First-principles data

| Formula | Symmetry | Theory | Result |
|---|---|---|---|
| Au7Rb3 | Cmmm | r²SCAN | unscreened Drude plasma energy 3.39 eV; lowest unscreened intraband plasma energy over electric-field directions 2.50 eV; fraction of incident sunlight absorbed by an opaque specimen 56 %; T_vis of a 10 nm film 42 %; hyperbolic window width 0.14 eV; mean imaginary part of the interband dielectric function from 800 to 2500 nm 13 |
| IrNi4Sc5 | P4/mmm | r²SCAN | unscreened Drude plasma energy 5.40 eV; lowest unscreened intraband plasma energy over electric-field directions 5.26 eV; lowest-energy plasmon 13.26 eV; Q_LSP (−ε′/ε″) at 633 nm 0.29; fraction of incident sunlight absorbed by an opaque specimen 41 %; T_vis of a 10 nm film 48 % |